r²SCAN + SOC predicts that holes in InGaSnF6 (P3m1) has a Seebeck coefficient at 300 K (doping 1e+18 per cm³) of 742 μV/K, a Seebeck coefficient at 300 K (doping 1e+19 per cm³) of 544 μV/K, a Seebeck coefficient at 300 K (doping 1e+20 per cm³) of 346 μV/K and a Seebeck coefficient at 300 K (doping 1e+21 per cm³) of 157 μV/K.

HSE06 + SOC predicts that holes in BaGa2SiS6 (No. 1) has a Seebeck coefficient at 300 K (doping 1e+18 per cm³) of 694 μV/K, a Seebeck coefficient at 300 K (doping 1e+19 per cm³) of 496 μV/K, a Seebeck coefficient at 300 K (doping 1e+20 per cm³) of 301 μV/K and a Seebeck coefficient at 300 K (doping 1e+21 per cm³) of 121 μV/K.